DFT results

Formula, Space group, System, Method, Result
CdIn2SiO6, R3, R3 order with 38% unlike pairs, DFT-PBEsol, volume 11.2 Å³ per atom
LaMn2GeSi, I4mm, -, MS-PBEl, energy of formation -0.51 eV per atom